First-principles data

Ti 3-mer on monolayer hexagonal BN, most stable isomer lying flat on the surface by r2SCAN+rVV10 => shortest Ti-Ti distance within the cluster 2.40 Å, shortest distance to a surface N atom 2.15 Å, net Bader charge on the cluster 1.49 e, net Hirshfeld spin moment on the cluster 2.1 μB, adhesion energy against the free cluster frozen in this shape (positive if bound) 2.79 eV
a 5-atom Ti cluster on bare α-Al2O3(0001), lowest flat-lying form by r2SCAN+rVV10 => shortest Ti-Ti distance within the cluster 2.64 Å, shortest distance to a surface O atom 2.08 Å, net Bader charge on the cluster 4.90 e, net Hirshfeld spin moment on the cluster 7.9 μB, adhesion energy against the free cluster frozen in this shape (positive if bound) 14.90 eV
a 6-atom Ti cluster on monolayer WSe2, lowest flat-lying form by r2SCAN+rVV10 (remark: the flat form isn't level) => shortest Ti-Ti distance within the cluster 2.35 Å, shortest distance to a surface Se atom 2.40 Å, net Bader charge on the cluster 3.01 e, net Hirshfeld spin moment on the cluster 1.4 μB, adhesion energy against the free cluster frozen in this shape (positive if bound) 5.87 eV
cluster of 3 Ti atoms on adsorbate-free Si(100) in the p(2×2) buckled-dimer reconstruction, energetically preferred 3D or upright adsorption geometry by r2SCAN+rVV10 (remark: may include a change of the surface itself; an atom lies within the surface) => shortest Ti-Ti distance within the cluster 2.70 Å, shortest distance to a surface Si atom 2.49 Å, net Bader charge on the cluster 2.73 e, net Hirshfeld spin moment on the cluster 2.7 μB, adhesion energy against the free cluster frozen in this shape (positive if bound) 10.19 eV
Ti6/Mo(110), most stable isomer lying flat on the surface by r2SCAN+rVV10 => shortest Ti-Ti distance within the cluster 2.76 Å, shortest distance to a surface Mo atom 2.54 Å, net Bader charge on the cluster 3.67 e, net Hirshfeld spin moment on the cluster 0.9 μB, adhesion energy against the free cluster frozen in this shape (positive if bound) 21.57 eV
Ti6/W(110), energetically preferred 3D or upright adsorption geometry by r2SCAN+rVV10 => shortest Ti-Ti distance within the cluster 2.43 Å, shortest distance to a surface W atom 2.43 Å, net Bader charge on the cluster 3.34 e, net Hirshfeld spin moment on the cluster 3.4 μB, adhesion energy against the free cluster frozen in this shape (positive if bound) 19.55 eV
6-atom Ti nucleus on a substrate-free MoS2 monolayer with one S vacancy for every 16 top S sites, most stable isomer lying flat on the surface by r2SCAN+rVV10 (remark: the flat form isn't level) => shortest Ti-Ti distance within the cluster 2.46 Å, shortest distance to a surface S atom 2.28 Å, net Bader charge on the cluster 4.65 e, net Hirshfeld spin moment on the cluster 1.7 μB, adhesion energy against the free cluster frozen in this shape (positive if bound) 13.66 eV
Ti_2 on single-layer WS2, most stable isomer lying flat on the surface by r2SCAN+rVV10 => shortest Ti-Ti distance within the cluster 2.91 Å, shortest distance to a surface S atom 2.26 Å, net Bader charge on the cluster 1.96 e, net Hirshfeld spin moment on the cluster 1.1 μB, adhesion energy against the free cluster frozen in this shape (positive if bound) 3.65 eV
Ti5/Ir(111), energetically preferred 3D or upright adsorption geometry by r2SCAN+rVV10 => shortest Ti-Ti distance within the cluster 2.65 Å, shortest distance to a surface Ir atom 2.36 Å, net Bader charge on the cluster 4.13 e, net Hirshfeld spin moment on the cluster 3.8 μB, adhesion energy against the free cluster frozen in this shape (positive if bound) 19.19 eV
Ti(0001)-supported Ti6 cluster, most stable isomer lying flat on the surface by DFT-PBEsol (remark: the program warned about an electronic state; the slab's magnetism may be an artefact) => shortest Ti-Ti distance within the cluster 2.70 Å, shortest distance to a surface Ti atom 2.43 Å, net Hirshfeld spin moment on the cluster 0.3 μB, adhesion energy against the free cluster frozen in this shape (positive if bound) 19.60 eV
Ti_3 cluster on Ru(0001) with a 1/4 ML (2×2) O overlayer in hcp hollow sites, putative ground state, reactive adsorption included by r2SCAN+rVV10 (remark: it reacts with the surface, and a lower structure may well be missing; the slab's magnetism may be an artefact) => shortest Ti-Ti distance within the cluster 2.83 Å, shortest distance to a surface O atom 1.77 Å, net Bader charge on the cluster 5.34 e, net Hirshfeld spin moment on the cluster 0.0 μB, adhesion energy against the free cluster frozen in this shape (positive if bound) 20.11 eV
a 6-atom Ti cluster on Al(111), lowest flat-lying form by r2SCAN+rVV10 (remark: the program warned about an electronic state) => shortest Ti-Ti distance within the cluster 2.59 Å, shortest distance to a surface Al atom 2.59 Å, net Hirshfeld spin moment on the cluster 5.2 μB, adhesion energy against the free cluster frozen in this shape (positive if bound) 13.83 eV